First-principles data

monoclinic ZrO2 (P21/c), Cl on O's site, charge 0, spin 1/2, on the O site with 3 Zr at a mean 2.09 Å, about C1 symmetry, nucleus: Zr with 7 O at 2.06 to 2.28 Å, 3.12 Å from the atom with the most spin by PBEsol on HSE06 geometries (remark: hardly checked against measurements for such a metal; the orbital term is left out, and may be large; the isotropic part lacks core polarization) -> anisotropic component (A∥ − A_iso)/2 of the ⁹¹Zr hyperfine tensor -6.40 MHz